Within r2SCAN meta-GGA, the aluminum nitride AlN in R3m is found to have a lowest optical phonon at the zone centre (negative if imaginary) of 144.4 cm⁻¹, a mean lattice thermal conductivity at 300 K of 225.6 W/(m K), a lattice thermal conductivity across the c axis at 300 K of 248.3 W/(m K), a lattice thermal conductivity along the c axis at 300 K of 180.2 W/(m K) and a mean lattice thermal conductivity at 300 K with a single isotope of each element of 225.8 W/(m K). As measured, AlN (P63mc) has a thermal conductivity of 260 W/(m K) (substrate ceramic). As measured, AlN (phase not stated) has a thermal conductivity of 185 W/(m K) (ceramic, sintered with 5% YF3, yttrium aluminate second phase). As measured, AlN (wurtzite, P63mc) has a thermal conductivity of 180 W/(m K) (ceramic).

Ge3Si7 in Imm2 (+1% uniaxial strain along [010]) was studied in Tersoff (force field), where its lowest optical phonon at the zone centre (negative if imaginary) equals 103.8 cm⁻¹.

Within DFT (PBEsol), the strontium yttrium gold oxide Sr2YAuO6 in Fm-3m (on the lattice of Ba2YAuO6) is found to have a lowest optical phonon at the zone centre (negative if imaginary) of -151.6 cm⁻¹, a mean electronic relative permittivity of 5.377, a long-wavelength refractive index (mean over directions) of 2.319 and a birefringence (extraordinary less ordinary index) of 0.000.

Within r2SCAN meta-GGA, BaPbLu4O8 in Amm2 (+3% biaxial strain in the (001) plane, other dimensions held) is found to have a lowest optical phonon at the zone centre (negative if imaginary) of 15.48 cm⁻¹, a mean electronic relative permittivity of 4.461 and a long-wavelength refractive index (mean over directions) of 2.112.

Within r2SCAN meta-GGA, Na6OTe2 in P-3m1 is found to have a lowest optical phonon at the zone centre (negative if imaginary) of 39.90 cm⁻¹, a mean electronic relative permittivity of 4.332, a long-wavelength refractive index (mean over directions) of 2.081 and a birefringence (extraordinary less ordinary index) of 0.045.

intermetallic NbAu2 in I4/mmm was studied in MACE-MPA-0 (machine-learned potential), where its lowest optical phonon at the zone centre (negative if imaginary) equals 73.92 cm⁻¹.

CdHgBe4S6 in P3m1 was studied in PET-OMat-S (machine-learned potential), where its lowest optical phonon at the zone centre (negative if imaginary) equals 15.59 cm⁻¹.

Zr4Mo4Al3Ga in Amm2 (-2.4% biaxial strain in the (001) plane) was studied in PET-OMat-S (machine-learned potential), where its lowest optical phonon at the zone centre (negative if imaginary) equals 45.96 cm⁻¹.

Ti4FeNi in P4/mmm was studied in r2SCAN meta-GGA, where its lowest optical phonon at the zone centre (negative if imaginary) equals 103.1 cm⁻¹.

Within DFT (PBEsol), Mg2SO in Cmmm (+1.8% shear strain between [010] and [100]) is found to have a lowest optical phonon at the zone centre (negative if imaginary) of 52.71 cm⁻¹, a mean electronic relative permittivity of 3.765 and a long-wavelength refractive index (mean over directions) of 1.940.

HfZrCN in Pmma was studied in PET-MAD-S 1.6 (machine-learned potential), where its lowest optical phonon at the zone centre (negative if imaginary) equals 136.2 cm⁻¹.

Within DFT-LDA, the silver zinc lead telluride Ag2ZnPbTe4 in I-42m (at 4 GPa) is found to have a lowest optical phonon at the zone centre (negative if imaginary) of 18.12 cm⁻¹.

Within DFT-LDA, the zinc silicide Zn2Si in Fm-3m (+1% biaxial strain in the (001) plane) is found to have a lowest optical phonon at the zone centre (negative if imaginary) of 132.9 cm⁻¹.

Within r2SCAN meta-GGA, AlGa2P2Sb in Cm (+2% biaxial strain in the (100) plane, other dimensions held) is found to have a lowest optical phonon at the zone centre (negative if imaginary) of 81.02 cm⁻¹.

Within DFT (PBEsol), B7As2Sb5 in R3m is found to have a lowest optical phonon at the zone centre (negative if imaginary) of 54.27 cm⁻¹.

Within DFT (PBEsol), CsCl-type LiPd in Pm-3m (+1% biaxial strain in the (111) plane) is found to have a lowest optical phonon at the zone centre (negative if imaginary) of 380.0 cm⁻¹.